First-principles data

[HSE06+D3(BJ)] Al₃Ga₂InSe₃Te₃ (space group Cm) (remark: doubtful: it includes the strain energy of another functional's geometry): excess enthalpy over a mechanical mixture of Cm InGa₅Te₃Se₃ and Cm InAl₅Te₃Se₃ = -5.670 meV atom⁻¹
[rev-vdW-DF2] Al₄GaInSe₃Te₃ (space group Cm): excess enthalpy over a mechanical mixture of Cm InGa₅Te₃Se₃ and Cm InAl₅Te₃Se₃ = -2.750 meV atom⁻¹